First-principles data

At the r2SCAN+rVV10 level, an antipolar o-HfO2 (010) film (Pbca, freestanding, 6 cation layers thick) (planes indexed in a 10.0 × 5.2 × 5.0 Å lattice, strained by -1.5% along both in-plane axes, bare surfaces) (remark: not checked against measurements) shows a surface stress along the cell's 4.97 Å edge (positive if tensile) of 1.51 N/m, a surface stress perpendicular to the cell's 4.97 Å edge (positive if tensile) of 1.44 N/m and a magnitude of the shear surface stress along the cell's 4.97 Å edge of 0.03 N/m.